- manganese aluminate in Imma, No. 74: r2SCAN+U shifted to the HSE06 gap direct absorption onset at α = 1 μm⁻¹ 4.44 eV, theoretical onset energy in excess of the band gap E$_g$ 1.30 eV, direct absorption onset at α = 10 μm⁻¹ 6.32 eV, direct absorption coefficient at 589 nm 0.00 per μm, photovoltaic efficiency limit of a 0.5 μm film from direct optical transitions 0.3 %
- K2MnU3O12 in R-3m: r2SCAN+U shifted to the HSE06 gap direct absorption onset at α = 1 μm⁻¹ 3.21 eV, theoretical onset energy in excess of the band gap E$_g$ 0.18 eV, direct absorption onset at α = 10 μm⁻¹ 3.57 eV, direct absorption coefficient at 589 nm 0.00 per μm, photovoltaic efficiency limit of a 0.5 μm film from direct optical transitions 2.6 %
- InYLa$_2$O$_6$ in P2$_1$/c, No. 14: r2SCAN shifted to the HSE06 gap direct absorption onset at α = 1 μm⁻¹ 6.06 eV, theoretical onset energy in excess of the band gap E$_g$ 0.37 eV, direct absorption onset at α = 10 μm⁻¹ 6.27 eV, direct absorption coefficient at 589 nm 0.00 per μm, photovoltaic efficiency limit of a 0.5 μm film from direct optical transitions 0.0 %
- MnBiRbI$_6$ in P312, No. 149: r2SCAN+U+rVV10 shifted to the HSE06 gap direct absorption onset at α = 1 μm⁻¹ 3.52 eV, theoretical onset energy in excess of the band gap E$_g$ 0.08 eV, direct absorption onset at α = 10 μm⁻¹ 3.66 eV, direct absorption coefficient at 589 nm 0.00 per μm, photovoltaic efficiency limit of a 0.5 μm film from direct optical transitions 1.2 %
- α-quartz-type beryllium fluoride: r2SCAN shifted to the HSE06 gap direct absorption onset at α = 1 μm⁻¹ 11.44 eV, theoretical onset energy in excess of the band gap E$_g$ 0.53 eV, direct absorption onset at α = 10 μm⁻¹ 11.75 eV, direct absorption coefficient at 589 nm 0.00 per μm, photovoltaic efficiency limit of a 0.5 μm film from direct optical transitions 0.0 %
- C$_8$H$_9$F$_8$N$_4$NiP in P4/nmm, No. 129: r2SCAN+rVV10 shifted to the HSE06 gap direct absorption onset at α = 1 μm⁻¹ 3.83 eV, theoretical onset energy in excess of the band gap E$_g$ 0.17 eV, direct absorption onset at α = 10 μm⁻¹ 4.74 eV, direct absorption coefficient at 589 nm 0.00 per μm, photovoltaic efficiency limit of a 0.5 μm film from direct optical transitions 0.2 %
- CdCa$_2$O$_2$Cl$_2$ in C2/m, No. 12: r2SCAN shifted to the HSE06 gap direct absorption onset at α = 1 μm⁻¹ 5.23 eV, theoretical onset energy in excess of the band gap E$_g$ 0.35 eV, direct absorption onset at α = 10 μm⁻¹ 5.78 eV, direct absorption coefficient at 589 nm 0.00 per μm, photovoltaic efficiency limit of a 0.5 μm film from direct optical transitions 0.0 %
- C2H5AgN2O5 in P21/c: r2SCAN+rVV10 shifted to the HSE06 gap direct absorption onset at α = 1 μm⁻¹ 4.52 eV, theoretical onset energy in excess of the band gap E$_g$ 0.39 eV, direct absorption onset at α = 10 μm⁻¹ 5.41 eV, direct absorption coefficient at 589 nm 0.00 per μm, photovoltaic efficiency limit of a 0.5 μm film from direct optical transitions 0.0 %
- gadolinium thiophosphate in I4$_1$/acd, No. 142: r2SCAN shifted to the HSE06 gap direct absorption onset at α = 1 μm⁻¹ 3.36 eV, theoretical onset energy in excess of the band gap E$_g$ 0.07 eV, direct absorption onset at α = 10 μm⁻¹ 3.92 eV, direct absorption coefficient at 589 nm 0.00 per μm, photovoltaic efficiency limit of a 0.5 μm film from direct optical transitions 1.9 %
- HgSrSiS$_4$ in Ama2, No. 40: r2SCAN+rVV10 shifted to the HSE06 gap direct absorption onset at α = 1 μm⁻¹ 3.47 eV, theoretical onset energy in excess of the band gap E$_g$ 0.53 eV, direct absorption onset at α = 10 μm⁻¹ 3.67 eV, direct absorption coefficient at 589 nm 0.00 per μm, photovoltaic efficiency limit of a 0.5 μm film from direct optical transitions 1.2 %
- C$_8$H$_9$BF$_5$NS in P$\bar{1}$, No. 2: r2SCAN+rVV10 shifted to the HSE06 gap direct absorption onset at α = 1 μm⁻¹ 5.13 eV, theoretical onset energy in excess of the band gap E$_g$ 0.37 eV, direct absorption onset at α = 10 μm⁻¹ 5.47 eV, direct absorption coefficient at 589 nm 0.00 per μm, photovoltaic efficiency limit of a 0.5 μm film from direct optical transitions 0.0 %
- natrochalcite-type Mo$_2$Co$_2$NaO$_{10}$H$_3$: r2SCAN+U shifted to the HSE06 gap direct absorption onset at α = 1 μm⁻¹ 4.13 eV, theoretical onset energy in excess of the band gap E$_g$ 0.14 eV, direct absorption onset at α = 10 μm⁻¹ 4.35 eV, direct absorption coefficient at 589 nm 0.00 per μm, photovoltaic efficiency limit of a 0.5 μm film from direct optical transitions 0.0 %